Ba2Sr3Cl9 (C2) / r²SCAN / energy of formation -2.75 eV/atom
BaBOF3 (P21) / r²SCAN / energy of formation -3.56 eV/atom
GaFe4CoO8 (R3m) / r²SCAN+U / energy of formation -1.68 eV/atom
K2PtS2 (Immm) / r²SCAN+rVV10 / energy of formation -1.12 eV/atom
Cu2HgTe2 (P21/c) / r²SCAN / energy of formation -0.07 eV/atom
Ca2Cu3O4Cl2 (I4/mmm) / r²SCAN / energy of formation -1.73 eV/atom
TaSiAs (P4/nmm) / r²SCAN / energy of formation -0.55 eV/atom
MgNiO2 (P2/m) / r²SCAN+U / energy of formation -2.14 eV/atom